First-principles data

1. clean TiN(100), surface Ti atom (bonded to 5 N, and to O of the adsorbate; 0.1 Å below the adsorbate-free surface's top heavy atom) beside intact adsorbed BuOH, θ = 0.86 nm⁻²: PBEsol ΔSCF on r²SCAN+rVV10 geometries (remark: its lab check passed, but had no case like this) ΔBE(Ti 2p3/2) vs. the substrate peak 0.13 eV